Calculated properties

Crystal; System; Method; Remark; Average back-bond ICOHP to Nb before surface modification (bonds that stay intact, surface Nb that receives 1 added S) [eV]; Mean ICOHP of the intact Nb–Nb back bonds after modification, for surface Nb bonded to 1 added S [eV]
S/Nb(110) with 4.3 S atoms nm⁻² adsorbed on the originally clean surface; cell area 0.92 nm²; r2SCAN+rVV10; from a provisional projection; -2.13; -2.03